| Crystal | Symmetry | Case | Method | Result |
|---|---|---|---|---|
| TiNi2Al | Fm-3m | - | HSE06 | density of states within about 0.2 eV of the Fermi level 0.625 states/eV per atom; mean Fermi velocity 3.843 10⁵ m/s |
| C₂₆H₁₈Se₂ | P1̄ | P = 1 GPa | rVV10 | lowest optical phonon at the zone centre (negative if imaginary) 36.68 cm⁻¹ |